Calculated properties

Compound  Symmetry  System  Functional  Remark  Result
diamond-cubic Ge  Fd-3m  C on Ge's site next to S on Ge's site, at the measured lattice, charge +1, spin 1/2, about C3v symmetry, nucleus: Ge with 4 Ge at 2.45 Å, 7.49 Å from the atom with the most spin, mean of 3 alike  PBEsol on HSE06 geometries  -  net spin on the atom (in its Voronoi cell) 0.008 electrons
gaseous GaMe(CF3)  -  name: methyl(trifluoromethyl)gallium  binary-encounter-Bethe (BEB) theory on G0W0 levels//ωB97X-D3(BJ)  not checked against measurements  electron-impact ionization rate coefficient (Maxwellian electrons, kT = 2 eV) 2.6e-16 m³/s; electron-impact ionization rate coefficient (Maxwellian electrons, kT = 3 eV) 1.8e-15 m³/s; electron-impact ionization rate coefficient (Maxwellian electrons, kT = 5 eV) 1.2e-14 m³/s; electron-impact ionization rate coefficient (Maxwellian electrons, kT = 10 eV) 6.5e-14 m³/s